4H-carborundum, oxygen interstitial defect complexed with a hydrogen interstitial defect, 4H polytype, charge 0, spin 1/2, about C1 symmetry, nucleus: C with 4 Si at 1.87 to 1.90 Å, 4.48 Å from the atom with the most spin
functional: HSE06
remark: this charge is never the stable one
¹³C hyperfine tensor eigenvalue with the smallest absolute value: 24.7 MHz
A(¹³C) principal value (second largest in magnitude): 24.8 MHz
A(¹³C) principal value (largest in magnitude): 27.9 MHz
core contribution to A_iso(¹³C): -0.48 MHz